With r2SCAN+SOC, we obtain for LaCoSi₃ (I4mm, No. 107) (after r2SCAN structural relaxation) an areal ballistic conductance for transport normal to the (001) plane of 0.372 ×10¹⁵ S/m², an areal ballistic conductance for transport normal to the (100) plane of 0.414 ×10¹⁵ S/m², an areal ballistic conductance for transport normal to the (110) plane of 0.430 ×10¹⁵ S/m², an areal ballistic conductance for transport normal to the (101) plane of 0.422 ×10¹⁵ S/m² and an areal ballistic conductance for transport normal to the (111) plane of 0.428 ×10¹⁵ S/m².

With r2SCAN, we obtain for stannite Cu₂ZnGeTe₄ (after r2SCAN structural relaxation) (remark: without dispersion, so weakly bound layers or chains may lie too far apart; its Fermi surface is small, so slight doping could change this greatly; it has a gap, or nearly one, in some functional, so may be no metal) an areal ballistic conductance for transport normal to the (001) plane of 0.0130 ×10¹⁵ S/m², an areal ballistic conductance for transport normal to the (100) plane of 0.0135 ×10¹⁵ S/m², an areal ballistic conductance for transport normal to the (110) plane of 0.0135 ×10¹⁵ S/m², an areal ballistic conductance for transport normal to the (101) plane of 0.0136 ×10¹⁵ S/m² and an areal ballistic conductance for transport normal to the (111) plane of 0.0135 ×10¹⁵ S/m².